Calculated properties

PET-OMat-S+D3(BJ) (machine-learned potential) predicts that AuGaTe$_{2}$ [I$\bar{4}$2d, no. 122] has a Voigt–Reuss–Hill shear modulus of 19.26 GPa, a polycrystalline Young's modulus (Hill) of 51.51 GPa, a c$_{11}$ of 70.09 GPa, a c$_{12}$ of 45.66 GPa, a c$_{13}$ of 44.39 GPa and a c$_{33}$ of 65.28 GPa. GGA-PBEsol predicts that TaGe [P2$_{1}$3, no. 198] has a volume of 16.4 A^3/atom. HSE12 gives Ir$_{5}$Sn$_{7}$ [I4mm, no. 107] a DOS within ~0.4 eV of E$_{F}$ of 0.257 states/eV per atom. r2SCAN+SOC predicts that KLaSSe [R3m] has a conduction-band effective mass of 0.68 m0. HSE predicts that SrReF$_{6}$(110) surface [Fm$\bar{3}$m, no. 225] (9.2 Å slab) has a max. atomic spin moment m$_{s}$ of 1.773 μ_B. HSE predicts that the V$_\text{Ba}$ (q = 0) defect in BaCaMg [I4mm, no. 107] (supercell of 27 atoms) has a DOS within ~0.4 eV of E$_{F}$ of 0.902 states/eV per atom. HSE gives LaPdAg$_{2}$In$_{4}$(10$\bar{1}$0) surface [R$\bar{3}$m, no. 166] (5.4 Å slab) a calculated band gap E$_{g}$ of 0.00 eV. DFT-LDA gives Hf$_{2}$NbTe$_{6}$ [C2/m, no. 12] a DOS within ~0.4 eV of E$_{F}$ of 0.512 states/eV per atom. GGA-PBEsol predicts that a neutral Co-on-Ru antisite in RuIrCo [I4mm] (27-atom cell) has a DOS within ~0.4 eV of E$_{F}$ of 1.270 states/eV per atom, a spin polarization near E$_{F}$ of -4.74 % and a max. atomic spin moment m$_{s}$ of 1.078 μ_B. HSE predicts that the (11-20) surface of RbK4CuSb2 [R-3m] (11.8 Å film) has a calculated direct gap E$_{g}$,dir of 0.795 eV. r²SCAN predicts that NbCoAl [Pnma] has a lattice parameter a of 6.124 Å, a length of lattice vector b of 3.873 Å, a lattice parameter c of 7.250 Å, a crystal density of 6.908 g/cm^3, a nearest-neighbor distance averaged over all atoms of 2.425 Å and a minimum interatomic distance of 2.424 Å. HSE gives the V$_\text{Ga}$ (q = 0) defect in Sc$_{2}$Ga$_{2}$Al [P4/mbm, no. 127] (30-atom supercell, referenced to the pure elements) (remark: doubtful: it includes the strain energy of another functional's geometry) a formation enthalpy of 1.72 eV. BEEF-vdW gives a neutral Ga vacancy in Mg7In2Ga [P3m1] (70-atom cell) a DOS within ~0.4 eV of E$_{F}$ of 0.374 states/eV per atom. GGA-PBEsol gives Cu$_{2}$HfS$_{3}$(100) surface [P2$_{1}$/m, no. 11] (6.0 Å slab) an E$_{vac}$ − E$_{CBM}$ of 4.28 eV. r2SCAN+D3(BJ) predicts that NbWS$_{4}$ [Cm, no. 8] has a volume of 18.5 A^3/atom. r²SCAN predicts that NbMoPt$_{4}$(110) surface [Pmmm, no. 47] (9.1 Å slab) has a DOS within ~0.2 eV of E$_{F}$ of 0.768 states/eV per atom.